Computed values

1. CoCp(CO)2 adsorbed on Si-terminated CoSi2(111) precovered with 2.7 N(CH3)2 per nm², 1.49 nm² cell: optB88-vdW//rev-vdW-DF2 (remark: the same calculation in rev-vdW-DF2 missed its lab check on clean surfaces) adsorption energy E_ads (negative = bound) -1.32 eV, E_ads − E_ads(clean surface), positive if weaker 0.00 eV
2. manganese-doped ZnO, hexagonal BN-like polymorph with planarity enforced, 16.7% cation-site doping, fully relaxed, single Zn40Mn8O48 SQS: r²SCAN+rVV10 cell volume normalized per cation site 22.83 Å3, c-to-a ratio 1.291, M_tot per cell (spin only, FM start) 39.5 μ_B
3. interstitial O near the interface of GeO2 on Ge(001), 5.2 Å into the amorphous GeO2 from interface 1, bonded to 1 Ge + 1 O at charge 0, bonded to 2 Ge at charge -2: DFT (r2SCAN) (remark: one site in one model; shallow levels aren't counted; the defect moves or rebonds away from this site; its depth differs with its charge) q for all E_F within the Ge band gap -2 e
4. aqueous conversion of [TiO(C2H6O2)(H2O)3]²⁺ (distorted octahedral, singlet, ligand bound by 2 alcohol OH, protonated at coordinated alcohol O ×2) to [Ti(C2H5O2)(OH)(H2O)3]²⁺ (octahedral, singlet, ligand bound by 1 alcohol O and 1 alcohol OH, protonated at coordinated alcohol O), balanced by liquid water; ligand, in any protonation state: ethylene glycol: r²SCAN-D4/SMD//B3LYP-D4 with no outer waters (remark: not checked against measurements) standard ΔG at 25 °C -13.6 kJ/mol
5. non-crystalline In–Ga–Zn oxide with [In]:[Ga]:[Zn] = 5:1:3, O atom (bonded to 2 In and 2 Zn; 2.55 Å from the defect) at interstitial H (charge -1; as H on metal; nearest metals In at 1.8 Å, In at 1.9 Å, Zn at 2.8 Å, Ga at 2.9 Å and Zn at 3.2 Å): DFT (r2SCAN) (remark: such values missed their lab check; a learned potential made the glass; usually not the lowest form at this charge) ¹⁷O quadrupolar coupling constant C_Q -0.91 MHz, quadrupolar asymmetry parameter η_Q 0.82
6. zinc-blende SiGe, manganese substitutional on silicon (MnSi), an ordered alloy, charge -2, spin 5/2, about Td symmetry, nucleus: Ge with 4 Si at 2.39 to 2.41 Å, 6.06 Å from the atom with the most spin, mean of 12 alike: r²SCAN on HSE06 geometries (remark: a mean over unlike nuclei or directions; the isotropic part lacks core polarization) a_iso(⁷³Ge) -1.36 MHz, ⁷³Ge axial hyperfine parameter b (defined by A∥ = a + 2b) -0.12 MHz
7. F at an interstitial site in amorphous Ga-Zn oxide (Ga:Zn = 2:1 at. ratio), site-averaged, E_F at the CBM, relative to ½F2: DFT (r2SCAN) (remark: a learned potential made the glass; not checked against measurements) energy required to form the defect in charge state -1 -3.55 eV
8. InGaZnO4 glass, reaction In-O + H2 → In-H + H-O of one molecule with one In-O bond, at one 2.18 Å bond picked as typical, with the attacked In bonded to 5 O, and the leaving O to 1 Ga, 1 Zn and 1 In at angles of 114° and 126° to the bond, before the molecule comes: r²SCAN+rVV10 (remark: a learned potential made the glass) net Bader charge of the indium atom under attack 1.89 e, partial charge (Bader) on the leaving O -1.29 e
9. α-cristobalite SiO2(101) with 4.9 single silanols per nm², C atom (bonded to 3 H and In; one of 2 alike) of intact adsorbed InMe2Cl, coverage 0.61 per nm²: HSE06 ΔSCF on r²SCAN+rVV10 geometries (remark: its lab check passed, but had no case like this) C 1s core ionization energy (relative to the vacuum level of the surface with no adsorbate, calibrated using one experimental peak) 289.40 eV
10. β-silicon carbide, silicon-on-carbon antisite (SiC), 3C polytype, charge +1, spin 1/2, about Cs symmetry, nucleus: Si with 3 C at 1.87 to 1.88 Å and 1 Si at 2.16 Å, 2.16 Å from the atom with the most spin: hybrid DFT (HSE06) (remark: the isotropic part lacks core polarization) eigenvalue of A(²⁹Si) closest to zero 6.98 MHz, median-magnitude eigenvalue of A(²⁹Si) 10.3 MHz, largest-magnitude principal value of the ²⁹Si hyperfine tensor 10.8 MHz
11. one iridium atom adsorbed on a 1T-phase SnS2 monolayer: transition-state theory on r²SCAN+rVV10 (remark: this method missed its lab check on barriers; the prefactor is assumed, and may be tenfold off) hopping rate per path in the easiest direction at 25 °C 8e-29 s⁻¹, hopping rate per path in the easiest direction at 100 °C 1.7e-20 s⁻¹, hopping rate per path in the easiest direction at 250 °C 5.4e-11 s⁻¹, hopping rate per path in the easiest direction at 400 °C 1.1e-05 s⁻¹
12. Al2SbAs in P-4m2, tetragonal, germanium substitutional on arsenic (GeAs), ordered alloy, chemical potentials referenced to the elemental phases: hybrid DFT (HSE06) (remark: not checked against measurements) defect formation energy E^f for a mid-gap Fermi level 1.50 eV, ground-state defect charge for E_F − E_V = E_g/2 -1 e, formation energy at the VBM for charge state 0 1.97 eV, formation energy at the VBM for charge state -1 2.17 eV